Computed values

| Formula | Space group | System | Theory | Remark | Result |
|---|---|---|---|---|---|
| α-cristobalite SiO2(101) surface with 4.9 single silanol groups/nm² | - | reaction O-Zr(C5H5)(NMe2)2* + H2 → O-ZrH(C5H5)(NMe2)* + HNMe2 (co-reactant's ligand exchange; following O-H* + ZrCp(NMe2)3 → O-Zr(C5H5)(NMe2)2* + HNMe2; the grafted Zr is bonded to one O of the surface), calculated in a cell of 1.63 square nanometers | rev-vdW-DF2//r²SCAN+rVV10 | not checked against measurements; includes a rearrangement after desorption; other bonds change too | volatile by-product desorption energy -0.22 eV |
| AlAs | F-43m | uniaxial strain ⊥ (110), zero transverse strain | PBEsol | not checked against measurements | theoretical strength σ_th without Poisson contraction (uniaxial strain, first Cauchy stress peak) 16.0 GPa; nominal tensile strain at the stress maximum 27 % |
| bare Ir(111) | - | N atom (in C2CoNO3; bonded to O and Co, and to Ir of the surface) of reacted Co(CO)3(NO) (split into C2CoNO3 (on Ir) and CO (on Ir)), coverage 0.98 per nm² | r²SCAN+rVV10 | other products may be lower | d(N–O) 1.18 Å; d(N–Co) 1.75 Å; length of the N-Ir bond to the substrate 1.99 Å; height h above the top non-H atom of the adsorbate-free slab 2.1 Å |
| solid C7H20BNSi (SMILES [BH3-][N+]1([Si](C)(C)C)CCCC1) | - | crystalline molecular solid, P21/c symmetry, primitive-cell Z = 4 | rev-vdW-DF2 | this method missed its lab check on differences between like compounds; this functional's sublimation energies depend on the pseudopotentials | sublimation energy excluding zero-point and thermal contributions 102.8 kJ/mol; enthalpy of sublimation at 298 K 98.0 kJ/mol; crystal dissociation energy into unrelaxed monomers 105.6 kJ/mol; negative of the intramolecular strain energy in the crystal -2.8 kJ/mol |
| otherwise clean InSb(110) | - | reaction AsH3(g) + CH3* → AsH2* + CH4(g) (exchange with a surface group; the molecule's H atom bonds to the surface group's C atom, and the rest of the molecule stays on the surface) at a surface In atom, a neighbouring Sb bears H, 1.80 nm² cell | transition-state theory on r²SCAN+rVV10 | not checked against measurements | common logarithm of the barrier-crossing frequency per free site, in s⁻¹, from the gas at 1 Torr and 300 °C -1.9; common logarithm of the barrier-crossing frequency per free site, in s⁻¹, from the gas at 1 Torr and 400 °C -1.4; common logarithm of the barrier-crossing frequency per free site, in s⁻¹, from the gas at 1 Torr and 500 °C -0.9; log10[k(300 °C)/s⁻¹], starting from the adsorbed state 3.5; log10[k(400 °C)/s⁻¹], starting from the adsorbed state 4.7; log10[k(500 °C)/s⁻¹], starting from the adsorbed state 5.6 |
| Ta2AlC | P63/mmc | point defect Bi_C | optB86b-vdW on r²SCAN geometries | not checked against measurements | solution energy of Bi relative to bulk Bi and diamond 10.69 eV |
| stack of HfO2 (monoclinic, (010) orientation) between TiN(001) electrodes with its oxygen content raised by 7.5 atoms/nm² | - | Ti atom (bonded to 4 O at 1.75 to 2.37 Å and 3 N at 2.13 to 2.39 Å; bonded to the added N; 0.9 Å outside the electrode's outer plane) at interstitial N (in the electrode's outer plane) in a stack | LAK ΔSCF on r²SCAN geometries | atoms' shifts narrowly missed their lab check; one small model of the interface; includes a wider rearrangement of the stack | XPS binding-energy shift of Ti 2p from the same atom's defect-free value -0.03 eV |
| bare Ta(110) surface | - | C atom (in C3H7O; bonded to 3 H and C; one of 2 alike) of reacted iPrOH (split into C3H7O (on Ta) and H (on Ta)), coverage 0.81 × 10¹⁴ cm⁻² | r²SCAN ΔSCF on r²SCAN+rVV10 geometries | not checked against measurements; other products may be lower | core-level C 1s binding-energy shift (relative to C bonded to 3 H and C in gaseous iPrOH, a mean over 2 such atoms, after adding the adsorbate-free surface's work function) -0.91 eV; initial-state part of the C 1s shift (relative to C bonded to 3 H and C in gaseous iPrOH, a mean over 2 such atoms, after adding the adsorbate-free surface's work function) 1.35 eV; final-state (screening) part of the C 1s shift (relative to C bonded to 3 H and C in gaseous iPrOH, a mean over 2 such atoms, after adding the adsorbate-free surface's work function) -2.26 eV |
| non-crystalline Ga-Zn oxide of metal composition Ga:Zn = 1:5 | - | Ga atom (with a share of the trapped electrons; neighbours O at 1.88, 1.88 and 1.99 Å; nearest metal Zn at 2.50 Å; 2.54 Å from the defect) at interstitial H (charge -1; as a hydroxyl; nearest metals Zn at 2.3 Å, Zn at 2.4 Å, Zn at 2.5 Å, Ga at 2.5 Å and Zn at 2.7 Å) | LAK ΔSCF on r²SCAN geometries | not checked against measurements; a learned potential made the glass; metals trap two of the electrons, and in HSE06 such forms are almost never as stable as charge +1; includes a lasting rearrangement of the glass; without the cell's charged background, about 0.2 eV higher per unit of positive charge | Ga 2p core-level binding energy shift relative to the Ga average in the defect-free film -0.21 eV |
| hydroxylated bixbyite Y2O3(111), with 3.1 bridging OH per nm² | - | band of the Si-O stretch of O bonded to Si and two Y (one mode per cell) at the reacting site after the step O-H* + SiMe3(NMe2) → O-SiMe3* + HNMe2, 1.9 nm² cell | r²SCAN+rVV10 | the product may have lower forms | d_avg of the bonds involved in the stretching mode 1.627 Å; Cartesian harmonic force constant k coupling the two atoms along their bond 26.9 eV/Å²; contribution of the assigned motion to the band 78 % |
| HfSi2 | Cmcm | free-standing 1.18 nm thick (110) film, 20 atomic layers, both faces Si-terminated and cut 0.38 Å above the next Si layer, 300 K, current along [001] | r2SCAN | not checked against measurements | conductance per unit width in the ballistic limit (Fermi energy shifted by -0.2 eV) 5.01 G₀/nm; conductance per unit width in the ballistic limit (Fermi energy shifted by -0.1 eV) 4.31 G₀/nm; conductance per unit width in the ballistic limit (Fermi energy shifted by +0.1 eV) 4.99 G₀/nm; conductance per unit width in the ballistic limit (Fermi energy shifted by +0.2 eV) 4.63 G₀/nm |
| InGaZnO4 | P2/m | Ga on Zn's site next to a vacancy of In, with its cations ordered, on the In site with 6 O neighbours at a mean 2.19 Å, net spin 1 μB at charge -1 and 0 μB at charge -2 | HISS | such values missed their lab check | lattice relaxation energy in charge state -1, starting from the relaxed structure of charge state -2 1.27 eV; dimensionless Huang–Rhys coupling constant S for the defect relaxing in charge state -1 from its charge -2 geometry 40; effective phonon energy ħΩ in charge state -1, along the -1/-2 configuration coordinate 28 meV; lattice relaxation energy in charge state -2, starting from the relaxed structure of charge state -1 1.38 eV; dimensionless Huang–Rhys coupling constant S for the defect relaxing in charge state -2 from its charge -1 geometry 37; effective phonon energy ħΩ in charge state -2, along the -1/-2 configuration coordinate 33 meV |
| amorphous indium gallium zinc oxide with an atomic ratio of In:Ga:Zn = 3:2:1 | - | O atom (bonded to 1 In and 2 Ga; 2.12 Å from the defect) at an O vacancy (charge 0; the missing O was bonded to 1 In, 1 Ga and 2 Zn; nearest metals Ga at 1.7 Å, Zn at 2.0 Å, In at 2.4 Å, Zn at 2.5 Å and Ga at 3.2 Å) | HSE06 on r²SCAN geometries | such values missed their lab check; a learned potential made the glass; the sign means little, as η is near 1 | electric quadrupole coupling constant C_Q of the O-17 nucleus 5.50 MHz |
| reaction H2O* + O* → 2 OH* on Al/Co-terminated CoAl(110) precovered with 6.6 AlCl per nm² | - | 0.91 nm² of surface per periodic cell | harmonic transition-state theory on RPBE//rev-vdW-DF2 | an adsorbed state may be short-lived | log10 of the site-normalized forward rate constant in s⁻¹ at unit coverages, 200 °C 10.0; log10 of the site-normalized forward rate constant in s⁻¹ at unit coverages, 300 °C 10.3; log10 of the site-normalized forward rate constant in s⁻¹ at unit coverages, 400 °C 10.6 |
| cubic diamond (C) | - | Mg_C–H_i, 0 charge state, S = 1/2, symmetry close to Cs | DD-PBE0 on HSE06 geometries | - | total spin population on the C atoms 0.93 electrons; total spin population on the H atoms 0.01 electrons; total spin population on the Mg atoms 0.05 electrons |
| reaction SiH3Cl* → SiH2Cl* + H* on Si-terminated CoSi2(111) precovered with 2.7 Me-amd per nm² | - | 1.49 nm² cell, Me-amd: N,N'-dimethylacetamidinate | r²SCAN+rVV10//rev-vdW-DF2 | the same calculation in rev-vdW-DF2 missed its lab check on clean surfaces' barriers; the layer has a lower arrangement that the search missed; the clean surface's cell may differ in width; DFT didn't follow the whole path; the clean surface's value is doubtful; it binds differently on the clean surface | difference in gas-referenced transition-state energy between the covered and clean surfaces (covered − clean) -0.13 eV |
| gas-phase ligand exchange WH2Cp2 + SiH2I2 → WHCp2I + SiH3I | - | - | transition-state theory with Eckart tunneling on PBE0-D3(BJ)//ωB97X-D3(BJ) | not checked against measurements; part of the path wasn't followed, so the barrier may be higher | log10 k at 100 °C (high-pressure limit, k in cm³ molecule⁻¹ s⁻¹) -28.6; log10 k at 200 °C (high-pressure limit, k in cm³ molecule⁻¹ s⁻¹) -25.7; log10 k at 300 °C (high-pressure limit, k in cm³ molecule⁻¹ s⁻¹) -23.9; log10 k at 400 °C (high-pressure limit, k in cm³ molecule⁻¹ s⁻¹) -22.5 |
| Rh | Fm-3m | free-standing (110) nanofilm (thickness 1.21 nm), 9-atomic-layer slab, ordered N adsorption on the top side at a coverage of 9.8 × 10¹⁴ atoms/cm² | r2SCAN | not checked against measurements; magnetic here, unlike the bulk, perhaps spuriously | nitrogen adsorption energy ΔE_ads per adatom (referenced to ½ N2, negative if favorable, without zero-point correction) -0.05 eV |
| Al2O3 on a 4H-SiC(0001) substrate | - | Al atom (bonded to 1 H at 1.52 Å and 3 O at 1.74 to 1.80 Å; bonded to the added H; 2.4 Å into the amorphous Al2O3 from the interface at the Si face (0001) of 4H-SiC) at interstitial H (charge -1; 2.9 Å into the amorphous Al2O3 from the interface at the Si face (0001) of 4H-SiC) in a stack | HSE06 | one small model of the interface; includes a wider rearrangement of the stack | Al IAO charge (ground state) 1.23 e |
| wurtzite GaN | P63mc | Co on Ga's site, charge +1, spin 5/2, about C3v symmetry | PBEsol on HSE06 geometries | - | total spin population on the Co atoms 2.89 electrons; total spin population on the Ga atoms 0.22 electrons; total spin population on the N atoms 1.89 electrons |
| gaseous ZnH(OEt) | - | name: ethoxohydridozinc | binary-encounter-Bethe (BEB) theory on G0W0 levels//ωB97X-D3(BJ) | this method missed its lab check | peak total electron-impact ionisation cross-section 10.9 Å² |
| InAl3As4 | P-43m | vanadium (V, which isn't a vacancy) on In's site, an ordered alloy | r2SCAN | - | nearest-neighbour distance d_NN of V (neighbour: As), charge +1 2.45 Å; off-center distance of the V dopant, charge state +1 0.02 Å; nearest-neighbour distance d_NN of V (neighbour: As), charge 0 2.49 Å; off-center distance of the V dopant, charge state 0 0.01 Å; nearest-neighbour distance d_NN of V (neighbour: As), charge -1 2.51 Å; off-center distance of the V dopant, charge state -1 0.12 Å |
| beta-Si3N4 | - | B_Si–C_Si, total magnetic moment 1 μB for q = 0 and 0 μB for q = -1, metastable configuration at q = 0 | HSE06 + one-dimensional multiphonon theory | the pair isn't bound at some charges; from an extrapolated curve; near or past the s-wave limit, so it only shows fast capture; such values missed their lab check badly, and real capture can be far faster | direct multiphonon-emission cross section for valence-band hole capture at 300 K, q = -1 2.8e-13 cm²; direct multiphonon-emission cross section for valence-band hole capture at 150 K, q = -1 5.7e-13 cm²; direct multiphonon-emission cross section for valence-band hole capture at 450 K, q = -1 1.9e-13 cm²; nonradiative hole capture coefficient at 300 K, direct multiphonon emission, for a centre initially in charge state -1 3.3e-06 cm³/s; local Arrhenius activation energy of the cross-section for capturing a hole at charge -1, near 300 K -0.03 eV |
| c-Si | - | S_Si–Sb_Si, charge 0, spin 1/2, about C3v symmetry, nucleus: Si with 4 Si at 2.36 Å, 4.46 Å from the atom with the most spin, mean of 3 alike | DD-PBE0 on HSE06 geometries | the cell is far too small for this state | spin-up minus spin-down electron count in the atom's Voronoi cell 0.002 electrons |
| the reaction SiH2Cl2* → SiH2Cl* + Cl* on Ni/Si-terminated NiSi(111) precovered with 1.9 dmap per nm² | - | 1.54 nm² cell, dmap: 1-dimethylamino-2-propoxide | harmonic transition-state theory on r²SCAN+rVV10//rev-vdW-DF2 | the same calculation in rev-vdW-DF2 missed its lab check on clean surfaces' barriers; an adsorbed state may be short-lived; only a state on top of the layer, and a chemisorbed one may have been missed; the layer has a lower arrangement that the search missed; the barrier may be too high, as the path starts above the reactants' lowest state; only an estimate, as no saddle converged | log10 k_fwd (s⁻¹) at 200 °C 7.7; log10 k_fwd (s⁻¹) at 300 °C 8.4; log10 k_fwd (s⁻¹) at 400 °C 8.9 |
| non-crystalline In-Ga oxide of metal composition In:Ga = 1:2 | - | O atom (bonded to 3 Ga at 1.83 to 1.91 Å), sample 5, generated by quenching, no defect introduced | LAK on r²SCAN geometries | such values missed their lab check; a learned potential made the glass | electric quadrupole coupling constant C_Q of the O-17 nucleus 4.47 MHz |
| Ba-W co-doped m-ZrO2 (P21/c), 3.12 cat% Ba and 3.12 cat% W | - | fully relaxed Zr30BaWO64 supercell, one special quasi-random structure | r²SCAN+rVV10 | - | effective number of nearest neighbors of Ba 6.7; mean bond length at Ba sites 2.484 Å; effective number of nearest neighbors of Zr 6.7; mean bond length at Zr sites 2.143 Å; effective number of nearest neighbors of W 6.3; mean bond length at W sites 1.975 Å |
| otherwise hydrogen-terminated Ge(001) 2x1 surface | - | reaction SnH3* + H* → SnH2* + H2(g) (elimination from an adsorbed fragment; the group's H leaves with the other site's H) at the two atoms of one dimer (Ge-SnH3 and Ge-H), cell cross-section 2.56 nm² parallel to the surface | HSE06-D3(BJ)//r²SCAN+rVV10 with a ωB97M-V cluster correction | not checked against measurements; the path's product lies well above the lowest | barrier for the back reaction of the adsorbed products 0.20 eV |
| non-crystalline Ga-Zn oxide of metal composition Ga:Zn = 5:1 | - | Ga atom (bonded to 4 O; 3.27 Å from the defect) at an O vacancy with one H 2.1 Å away (charge -1; as H on metal; the missing O was bonded to 3 Ga; the metals nearest to the vacant site are Ga at 1.5 Å, Ga at 1.7 Å, Ga at 2.5 Å, Ga at 3.5 Å and Zn at 3.5 Å) | LAK on r²SCAN geometries | such values missed their lab check; a learned potential made the glass; metals trap two of the electrons | C_Q (e²qQ/h) of ⁷¹Ga 23.0 MHz |
| amorphous indium gallium zinc oxide with an atomic ratio of In:Ga:Zn = 1:2:1 | - | O atom (bonded to 1 In, 1 Ga and 1 Zn; 3.50 Å from the defect) at an O vacancy with one H 3.5 Å away (charge -1; as H on metal; the missing O was bonded to 1 In and 2 Ga; the metals nearest to the vacant site are In at 1.5 Å, Ga at 1.7 Å, In at 2.6 Å, Ga at 2.9 Å and Ga at 3.2 Å) | HSE06 on r²SCAN geometries | such values missed their lab check; a learned potential made the glass; metals trap two of the electrons, and in HSE06 such forms are almost never as stable as charge +1 | electric quadrupole coupling constant C_Q of the O-17 nucleus 2.95 MHz |
| wurtzite AlN | P63mc | point defect Os_Al, charge -2, spin 3/2, about C3v symmetry, nucleus: N with 3 Al at 1.83 Å and 1 Os at 2.21 Å, 2.21 Å from the atom with the most spin, mean of 3 alike | r²SCAN on HSE06 geometries | - | ¹⁴N nuclear quadrupole coupling constant 1.13 MHz; spin-up minus spin-down electron count in the atom's Voronoi cell 0.123 electrons |
| monoclinic Ga2O3 | - | Al_Ga–Be_Ga, charge 0, spin 1/2, on the Ga site with 4 O at a mean 1.84 Å and the Ga site with 6 O at a mean 2.00 Å, about C1 symmetry, nucleus: Ga with 6 O at 1.94 to 2.09 Å, 4.2 Å from the atom with the most spin | HSE06 | the isotropic part lacks core polarization | Fermi contact term for ⁶⁹Ga -3.18 MHz; axial hyperfine coupling constant b of ⁶⁹Ga (with A∥ = a + 2b) 0.23 MHz |